Computed values

r²SCAN run on zinc-blende InP in F-43m, tungsten-for-indium substitution (W_{In}), charge-state-specific ground-state geometry finished: triply degenerate eigenvalue of the elastic dipole tensor (q = +1, EF = Ev, > 0 for dilatation of the crystal) = -3.2 eV
r2SCAN+rVV10 run on a free-standing (101) film of 8 cation layers cut from polar orthorhombic (Pca21) ZrO2, polar axis c, with 1 × (O²⁻ added on the positive face and O²⁻ taken off on the negative face) per 37 Å² cell (remark: not checked against measurements; includes the effect of the field from its faces' net charge; the bare film is only metastable) finished: (E − E_bare)/N for N charge pairs placed on the film's surfaces = -0.757 eV
ωB97X-D3(BJ) run on gaseous Ag(MeCp)⁺, doublet, cation of: (methylcyclopentadienyl)silver finished: shortest central atom–ligand distance d(Ag–C) = 2.238 Å, max. central atom-ligand distance d(Ag-C) = 3.521 Å
a mean-field microkinetic model on RPBE//rev-vdW-DF2 (worse than guessing on published processes) run on thermal ALD of TiSi2 on Si/Ti-terminated C54-TiSi2(131) (axes a < b < c) from Ti(CH3CH(CH3)O)4, then SiCl4, then H2, doses: 10 Pa for 2 s then 100 Pa for 10 s then 100 Pa for 10 s, with 5 s purges (remark: this model missed its lab check; growth from the precursor alone may be false; the model has no sink for the precursor's carbon, so any that stays limits growth; saturation is unsure, as dense layers rebuild the surface; no growth of TiSi2, with solid TiC favoured; that may be false, as this functional puts deposition too far uphill; not yet steady) finished: net Si deposition per ALD cycle at 200 °C = 0.041 atoms/nm², net Ti deposition per ALD cycle at 200 °C = 0.052 atoms/nm²